DFT results

InAlP2 [P-4m2, No. 115], substitutional Ge on the P site, optimal growth conditions for doping, Ge at 0 eV and P at -0.76 eV on a chemical-potential scale where the pure elements are 0; r²SCAN with HSE06 band edges (remark: not checked against measurements); defect formation energy at the valence band maximum (q = +1) 1.09 eV; defect formation energy at the valence band maximum (q = 0) 1.35 eV; defect formation energy at the valence band maximum (q = -1) 2.08 eV; defect formation energy at mid-gap 0.95 eV